First-principles data

compound	system	theory	remark	result
decomposition of chemisorbed or physisorbed HCHO to surface-bound CH2 and O on Co/Si-terminated CoSi(100)	-	RPBE//rev-vdW-DF2	-	reaction barrier measured from the adsorbed reactant 0.57 eV; apparent activation barrier, referenced to the gas-phase reactant -0.24 eV
the reaction Ir(acac)2* → Ir(acac)* + acac* on Si-terminated IrSi(011) (axes b < a < c)	acac: acetylacetonate	optB88-vdW//rev-vdW-DF2	the same calculation in rev-vdW-DF2 missed its lab check	reaction barrier measured from the adsorbed reactant 0.46 eV
reaction SiN(CH3)2* → N(CH3)2* + Si* on Si-terminated ZrSi2(021) (axes c < a < b)	-	rev-vdW-DF2	this method missed its lab check	reaction barrier measured from the adsorbed reactant 0.91 eV
decomposition of chemisorbed or physisorbed CH2C to surface-bound CHC and H on Al/Co-terminated CoAl(110)	-	RPBE//rev-vdW-DF2	-	reaction barrier measured from the adsorbed reactant 0.97 eV
*CO2 → *CO + *O on Mo(110) predosed with oxygen to 6.2 atoms nm⁻²	slab cell with a surface area of 1.12 nm²	rev-vdW-DF2	this method missed its lab check on clean surfaces' barriers; the layer rearranges into a higher form than its reference, and a lower one may exist	reaction barrier measured from the adsorbed reactant 0.27 eV; transition-state energy relative to the separately adsorbed products 1.78 eV; transition-state destabilization relative to the clean surface, both energies referenced to the gas (positive = less stable) 0.64 eV
Pt–CH3C(O)CHC(CH2)O bond cleavage in adsorbed Pt(CH3C(O)CHC(CH2)O) on Pt(111), with both fragments staying adsorbed	-	r2SCAN+rVV10//rev-vdW-DF2	the same calculation in rev-vdW-DF2 missed its lab check	reaction barrier measured from the adsorbed reactant 1.00 eV
the reaction CH2* → CH* + H* on Si-terminated TiSi(210) (axes b < c < a)	-	rev-vdW-DF2	this method missed its lab check	reaction barrier measured from the adsorbed reactant 0.96 eV
Ru(CH2CHCHCH2)(CO)* fragmentation step giving Ru(CH2CHCHCH2)* + CO* on an Ru(0001) slab	-	RPBE//rev-vdW-DF2	-	reaction barrier measured from the adsorbed reactant 0.30 eV
elementary step WOF* + * → WO* + F* on W(110)	-	r2SCAN+rVV10//rev-vdW-DF2	the same calculation in rev-vdW-DF2 missed its lab check	reaction barrier measured from the adsorbed reactant 1.33 eV
elementary step CH3CH2CH2CH* + * → CH3CH2CH2C* + H* on Rh(111)	-	RPBE//rev-vdW-DF2	-	reaction barrier measured from the adsorbed reactant 0.02 eV
cyclo[CH(CH3)CH2CH2CH2CH2]* → cyclo[C(CH3)CH2CH2CH2CH2]* + H* on Ir(211)	-	optB88-vdW//rev-vdW-DF2	the same calculation in rev-vdW-DF2 missed its lab check	reaction barrier measured from the adsorbed reactant 0.50 eV; apparent activation barrier, referenced to the gas-phase reactant -0.45 eV
reaction Ru(chd)(CO)* → Ru(chd)* + CO* on Al-terminated RuAl(100)	chd: 1,3-cyclohexadiene	optB88-vdW//rev-vdW-DF2	the same calculation in rev-vdW-DF2 missed its lab check; the saddle has no imaginary mode on a rigid slab	reaction barrier measured from the adsorbed reactant 1.55 eV
the reaction TiCpNCl2* → TiCpNCl* + Cl* on N/Ti-terminated TiN(100)	-	r2SCAN+rVV10//rev-vdW-DF2	the same calculation in rev-vdW-DF2 missed its lab check	reaction barrier measured from the adsorbed reactant 0.55 eV
*MoOBr4 → *MoBr4 + *O on Mo3Si(110) (Si-terminated)	-	rev-vdW-DF2	this method missed its lab check	reaction barrier measured from the adsorbed reactant 0.49 eV; apparent activation barrier, referenced to the gas-phase reactant -3.31 eV
reaction Al(CH3CH(CH2)CH3)2(CH3O)* → Al(CH3CH(CH2)CH3)2* + CH3O* on Al-terminated Al3Ta(110)	-	RPBE//rev-vdW-DF2	a bond is so stretched that an adsorbate may be little more than its pieces	reaction barrier measured from the adsorbed reactant 0.78 eV
reaction Sc(cyclo[CCHCHCHCH])(Me-amd)(Cp)* → Sc(Me-amd)(Cp)* + cyclo[CCHCHCHCH]* on Al/Sc-terminated Al3Sc(111)	Me-amd: N,N'-dimethylacetamidinate	optB88-vdW//rev-vdW-DF2	the same calculation in rev-vdW-DF2 missed its lab check	reaction barrier measured from the adsorbed reactant 0.53 eV